Calculated properties

A Pt-for-Y substitution (Pt_Y) in YAl3N4 (space group Cm, #8) (chemically ordered alloy) was studied in DD-RSH-CAM, where its distance from the Pt atom to its nearest neighbour, N (charge 0) equals 1.99 Å, its displacement of the Pt atom from the lattice site (charge 0) equals 0.41 Å, its distance from the Pt atom to its nearest neighbour, N (charge -1) equals 1.97 Å, its displacement of the Pt atom from the lattice site (charge -1) equals 0.61 Å, its distance from the Pt atom to its nearest neighbour, N (charge -2) equals 2.03 Å and its displacement of the Pt atom from the lattice site (charge -2) equals 0.62 Å.